Calculated properties

r²SCAN predicts that tetragonal Hf-Fe-Ir-Zn compound HfFeIr4Zn2 [P4/mmm] has a theoretical band-gap energy of 0.00 eV. HSE predicts that rhombohedral rubidium barium nickel fluoride (RbBa2Ni2F9) [R3m] has a theoretical band-gap energy of 6.40 eV.